Calculations on Cs3NdPr2Se6 (#12) with r²SCAN+rVV10 yield an electron band mass of 0.49 mₑ.
With r²SCAN+rVV10, we obtain for C12H21NO4 (#1) an electron band mass of 43.00 mₑ.
With r²SCAN, we obtain for Al2CaO16Si6 (#1) an electron band mass of 0.58 mₑ.
With r²SCAN+rVV10, we obtain for Li2PbPaBr8 (P-1) an electron band mass of 30.00 mₑ.